At the MACE-MPA-0 (machine-learned potential) level, a (100)-oriented AgTlI2 surface [No. 140] (film 8.2 angstroms in thickness) shows an E_surf of 0.0 J/m^2.